Calculated properties

Formula	Case	Method	Remark	Oxygen-17 quadrupolar coupling C_Q [MHz]
amorphous InGaZnO4 of low density (5.53 g/cm³)	O atom (bonded to 2 In, 1 Ga and 1 Zn; to 1 In, 1 Ga and 1 Zn without the defect; 3.45 Å from the defect) at interstitial H (charge -1; as H on metal; nearest metals In at 1.7 Å, Zn at 2.7 Å, In at 2.7 Å, Zn at 3.9 Å and Ga at 3.9 Å)	HSE06 on r2SCAN geometries	such values missed their lab check; a learned potential made the glass; usually not the lowest form at this charge; includes a lasting rearrangement of the glass	3.96